Calculated properties

alpha-Al₂O₃ (R3̄c, #167), C–Zn complex (C_Al–Zn_Al), charge +2, spin 1, about C1 symmetry, nucleus: Al with 6 O at 1.79 to 2.00 Å, 3.32 Å from the atom with the most spin
functional: DD-PBE0 on HSE06 geometries
remark: the isotropic part lacks core polarization
isotropic hyperfine parameter a for ²⁷Al: -14.3 MHz
²⁷Al anisotropic hyperfine constant b (A∥ = a + 2b): 0.67 MHz

AlN (aluminum nitride), Li–Sc complex (Li_Al–Sc_Al), charge 0, spin 1, about Cs symmetry, nucleus: Al with 4 N at 1.87 to 1.91 Å, 1.91 Å from the atom with the most spin, mean of 2 alike
functional: PBEsol on HSE06 geometries
remark: the isotropic part lacks core polarization
isotropic hyperfine parameter a for ²⁷Al: -8.69 MHz
²⁷Al anisotropic hyperfine constant b (A∥ = a + 2b): 0.66 MHz